DFT results

[r2SCAN] YThSi2 (yttrium thorium silicide) (P2_1/m, No. 11), (210) face (remark: on (210), next to Si, Th and Y): r2SCAN activation energy for dissociation of adsorbed N2 = 0.49 eV
[r2SCAN] HfRu3Al2 (P-3m1), (11-20) surface (remark: on (11−20), next to Hf and Ru): r2SCAN activation energy for dissociation of adsorbed N2 = 0.98 eV, TS energy for N2 bond scission calculated with the r2SCAN meta-GGA = -0.30 eV, dissociative chemisorption energy of N2 with fragments on neighbouring sites at the r²SCAN level = -1.88 eV
[r2SCAN] La2Si3 (lanthanum silicide) (Imm2, No. 44), (013) face (remark: on the LaSi side of (013), next to La and Si): r2SCAN activation energy for dissociation of adsorbed N2 = 0.93 eV, dissociative chemisorption energy of N2 with fragments on neighbouring sites at the r²SCAN level = -2.21 eV, TS energy for N2 bond scission calculated with the r2SCAN meta-GGA = -0.12 eV
[r2SCAN] ScRu3Al2 intermetallic (Cmmm, No. 65), (311) face (remark: on (311), next to Al, Ru and Sc): r2SCAN activation energy for dissociation of adsorbed N2 = 1.30 eV, TS energy for N2 bond scission calculated with the r2SCAN meta-GGA = -0.05 eV, dissociative chemisorption energy of N2 with fragments on neighbouring sites at the r²SCAN level = -1.51 eV
[r2SCAN] Pa3Zr2N5 (protactinium zirconium nitride) (R-3m, No. 166), (10-110) face (remark: on (1 0 −1 10), next to Pa): r2SCAN activation energy for dissociation of adsorbed N2 = 1.12 eV, TS energy for N2 bond scission calculated with the r2SCAN meta-GGA = -0.29 eV, dissociative chemisorption energy of N2 with fragments on neighbouring sites at the r²SCAN level = -2.48 eV